DFT results

Compound	Space group	Method	Correction by diffusion Monte Carlo to the cohesive energy [eV per atom]
anti-bixbyite Be3P2	-	diffusion Monte Carlo on cohesion (with LDA's fixed nodes, against r²SCAN)	-0.32
SeO2	P42/mbc	diffusion Monte Carlo on cohesion (with LDA's fixed nodes, against r²SCAN)	-0.16
SiSe2	Ibam	diffusion Monte Carlo on cohesion (with LDA's fixed nodes, against r²SCAN)	0.02
Ca2YSbO6	P21/c	diffusion Monte Carlo on cohesion (with LDA's fixed nodes, against r²SCAN)	-0.02
SiS2-type BeBr2	-	diffusion Monte Carlo on cohesion (with LDA's fixed nodes, against r²SCAN+rVV10)	-0.12
BrF5	I4	diffusion Monte Carlo on cohesion (with LDA's fixed nodes, against r²SCAN+rVV10)	-0.30
TeSe3O8	Pm	diffusion Monte Carlo on cohesion (with LDA's fixed nodes, against r²SCAN)	-0.15
SbNS2Cl6	Immm	diffusion Monte Carlo on cohesion (with LDA's fixed nodes, against r²SCAN+rVV10)	-0.14
fluorite-type SrCl2	-	diffusion Monte Carlo on cohesion (with LDA's fixed nodes, against r²SCAN+rVV10)	-0.10
rhombohedral KIO3	R3m	diffusion Monte Carlo on cohesion (with LDA's fixed nodes, against r²SCAN)	-0.11
ClO2F	P1	diffusion Monte Carlo on cohesion (with LDA's fixed nodes, against r²SCAN+rVV10)	-0.31
cubic BaZrO3	Pm-3m	diffusion Monte Carlo on cohesion (with LDA's fixed nodes, against r²SCAN)	0.06
CsSiTe3	Cc	diffusion Monte Carlo on cohesion (with LDA's fixed nodes, against r²SCAN+rVV10)	-0.05
ZrSeS	P3m1	diffusion Monte Carlo on cohesion (with LDA's fixed nodes, against r²SCAN+rVV10)	-0.07
ScOBr	Pmmn	diffusion Monte Carlo on cohesion (with LDA's fixed nodes, against r²SCAN+rVV10)	-0.31
La2Al3I12Br3	R32	diffusion Monte Carlo on cohesion (with LDA's fixed nodes, against r²SCAN)	0.11
ZrSe3	P2_1/m	diffusion Monte Carlo on cohesion (with LDA's fixed nodes, against r²SCAN+rVV10)	-0.07
(CH6N3)(BF4)	R3m	diffusion Monte Carlo on cohesion (with LDA's fixed nodes, against r²SCAN+rVV10)	0.01
AlPO4	I-4	diffusion Monte Carlo on cohesion (with LDA's fixed nodes, against r²SCAN)	0.01
MgSeO3	Pnma	diffusion Monte Carlo on cohesion (with LDA's fixed nodes, against r²SCAN+rVV10)	-0.27
Li3Sc(BO3)2	P2_1/c	diffusion Monte Carlo on cohesion (with LDA's fixed nodes, against r²SCAN)	-0.01
(ClOF3)2(Cl2)	P-1	diffusion Monte Carlo on cohesion (with LDA's fixed nodes, against r²SCAN+rVV10)	-0.35
NaMg4As3	R-3m	diffusion Monte Carlo on cohesion (with LDA's fixed nodes, against r²SCAN)	-0.08
K3La(AsO4)2	P2_1	diffusion Monte Carlo on cohesion (with LDA's fixed nodes, against r²SCAN)	0.12
LaHI2	P6_3/mmc	diffusion Monte Carlo on cohesion (with LDA's fixed nodes, against r²SCAN+rVV10)	0.02
orthorhombic YAlO3	-	diffusion Monte Carlo on cohesion (with LDA's fixed nodes, against r²SCAN)	0.02
anti-Ruddlesden–Popper Ca4As2O	I4/mmm	diffusion Monte Carlo on cohesion (with LDA's fixed nodes, against r²SCAN+rVV10)	-0.46
BaZrN2	P4/nmm	diffusion Monte Carlo on cohesion (with LDA's fixed nodes, against r²SCAN)	0.07
Ba3(AsO4)2	R-3m	diffusion Monte Carlo on cohesion (with LDA's fixed nodes, against r²SCAN)	-0.01
orthorhombic CaZrO3	Pnma	diffusion Monte Carlo on cohesion (with LDA's fixed nodes, against r²SCAN)	0.02
KClO4	Pnma	diffusion Monte Carlo on cohesion (with LDA's fixed nodes, against r²SCAN)	-0.22
Mg3SbN	Pm-3m	diffusion Monte Carlo on cohesion (with LDA's fixed nodes, against r²SCAN+rVV10)	-0.28